Simulation summary

According to HSE06, an O vacancy holding two H (charge +1; as two H on metals; the missing O was bonded to 1 In and 2 Ga; nearest metals Ga at 1.8 Å, In at 2.4 Å, In at 3.1 Å, Ga at 3.3 Å and Ga at 3.4 Å) in amorphous In-Ga oxide (In:Ga = 1:2) (remark: not checked against measurements; a learned potential made the glass) has a relative energy E_rel (zero at the mean of the two neighboring charge states, positive for a never-stable form) of 1.84 eV.
At the rev-vdW-DF2 level, cyclo[CCCH2CH2CCHCHCH2](ads) + O(ads) → cyclo[CCCH2CHCCHCHCH2](ads) + OH(ads) on Rh(211) (remark: this method missed its lab check) shows an activation barrier with respect to the separately adsorbed reactants of 1.25 eV.
According to HSE06, C migration by the interstitial mechanism in wurtzite BeO (P63mc) (path: the lowest for long-range travel, charge -2) (remark: a rival form or path lies close; not checked against measurements) has a lowest principal value of the elastic dipole difference, saddle point minus orientation-averaged ground state (positive = expansive) of -10.8 eV, a middle principal value of the elastic dipole difference between the transition state and the orientational average of the ground state, positive for expansion of 1.8 eV and a ΔP_max, largest principal elastic dipole of the transition state after subtracting the orientation-averaged ground-state dipole (positive for dilatation of the crystal) of 12.6 eV.
According to r2SCAN+rVV10, a free-standing (101) film of 2 cation layers cut from tetragonal (P42/nmc) ZrO2 (indexed on a 3.6 × 3.6 × 5.2 Å cell, in-plane lattice relaxed, with areas as cut, bare) (remark: not checked against measurements; the film left that phase as it relaxed, and what it became depends on the search) has a mean d(M–O_3c) at the surface of 2.16 Å, an average q_Bader of surface O bound to 3 cations of -1.34 e, a mean d(M–O_4c) at the surface of 2.16 Å and an average q_Bader of surface O bound to 4 cations of -1.34 e.
At the ωB97M-V/C-PCM//B3LYP-D4 with no outer waters level, the displacement of 2 H2O from [Ca(H2O)9]²⁺(aq) by NH3(aq) to form [Ca(NH3)(H2O)7]²⁺(aq) (remark: the same calculation in ωB97M-V/SMD missed its lab check) shows a binding constant expressed as log10 K at 25 °C of 2.5.
At the RPBE on r2SCAN geometries level, Mn on N's site in WN (Pm-3m) (rich limits set by the pure elements or spontaneous vacancies, ignoring other compounds) (remark: not checked against measurements) shows an E_sol(Mn), W-rich, μ_Mn = E_bulk(Mn) of 0.85 eV and an E_sol(Mn), N-rich, μ_Mn = E_bulk(Mn) of 1.33 eV.
According to r2SCAN ΔSCF on r2SCAN+rVV10 geometries, an O atom (in ClMoO2; bonded to Mo) of the adsorbed product of the step O-H* + MoO2Cl2 → O-MoO2Cl* + HCl on amorphous HfO2 with a surface OH density of 6.7 nm⁻² (at a coverage of 0.84/nm²) (remark: its lab check passed, but had no case like this; one small patch, and a learned potential made the glass; the product may have lower forms) has an EB(O 1s) (adsorbate-free surface E_vac = 0, calibrated to one experimental line) of 535.34 eV, a XPS chemical shift of O 1s from the substrate component of 0.99 eV, an O 1s CLS in the initial-state approximation, relative to the substrate peak of 1.13 eV and a final-state term of ΔEB(O 1s) relative to the substrate peak of -0.14 eV.
According to r2SCAN+rVV10, the band of the torsion of OH bonded to Si (one mode per cell) at the reacting site before the step O-H* + O-SiMe2(NMe2)* → (O)2SiMe2* + HNMe2 (earlier: SiMe2(NMe2)2 binds at O-H and loses NMe2 as HNMe2) on amorphous SiO2 surface with 4.1 OH groups per nm² (computational cell 1.5 nm² in area) (remark: such values missed their lab check in r2SCAN+rVV10; one small patch, and a learned potential made the glass) has a harmonic vibrational wavenumber ν̃ of 891 cm-1 and a harmonic band position after H → D exchange of 641 cm-1.
According to ωB97M-V//ωB97X-D3(BJ), the gas-phase ion-pair formation e⁻ + TeCl(NHMe) → TeCl⁻ + NHMe⁺ (rearranged) + e⁻ (remark: not checked against measurements) has a reaction threshold energy from thermochemistry at 0 K of 5.78 eV.
At the BEEF-vdW on rescaled rev-vdW-DF2 geometries level, F incorporated at one Ru lattice site in the surface plane of RuAl(110) with mixed Al–Ru termination (F shifts off the site during geometry optimization) (remark: the same calculation in rev-vdW-DF2 missed its lab check on pure metals) shows a substitution energy of F for Ru (F referenced to gas-phase HF minus ½ H2, Ru to solid Ru) of -0.69 eV and a segregation energy relative to the equivalent site 4.2 Å below the surface (negative if this site is favored) of -3.28 eV.
According to HSE06, near-interfacial O_i defect in an a-Al2O3/a-InGaZn4O7 stack (amorphous Al2O3 layer, 2.3 Å away from interface 2, bonded to 3 aluminum atom(s) when the charge is 0 and 3 when it is -2) (remark: one site in one model; a metastable level; the defect moves or rebonds away from this site; not converged with the cell's size; this method missed its lab check; includes rebonding) has a ΔQ (0/-1) of 12.6 amu^½ Å.
At the r2SCAN+rVV10 with HSE06 band edges level, an interstitial B atom (B_i) in 2H-WS2 (remark: a lower state may be missing; a further charge may be stable) shows a highest stable charge q of 1 e and a lowest thermodynamically stable charge state of -1 e.